Calculated properties

1. melt-quenched amorphous InGaZnO4 (quench rate 3 K/ps), Zn atom (bonded to 5 O; 2.42 Å from the defect) at interstitial H (charge +1; as a hydroxyl; nearest metals Zn at 2.3 Å, Ga at 2.4 Å, Zn at 2.4 Å, In at 2.6 Å and Zn at 2.7 Å): r2SCAN (remark: not checked against measurements; a learned potential made the glass; without the cell's charged background, about 0.2 eV higher per unit of positive charge; with the core hole its sign may differ) initial-state Zn 1s binding energy relative to the average for zinc in the defect-free film -0.05 eV, initial-state zinc 1s core-electron binding energy minus that of the same atom without the defect 0.09 eV